Computed values

compound & space group & functional & plasma energy ħω_p [eV] & v$_{F}$,rms [×10⁵ m/s] & λ × ρ$_{0}$ [×10⁻¹⁶ Ω m²] & minimum plasma frequency [eV] & maximum plasma frequency [eV] & figure of merit ρλ along the optimal transport axis [×10⁻¹⁶ Ω m²] \\
\hline
tetragonal GaAu$_{9}$Ag$_{2}$ & #123 & r2SCAN & 7.02 & 10.5 & 10.8 & 6.90 & 7.08 & 10.5 \\
trigonal Fe$_{8}$Mo$_{3}$Ta & #156 & r2SCAN & 2.60 & 2.42 & 18.8 & 2.51 & 2.64 & 18.4 \\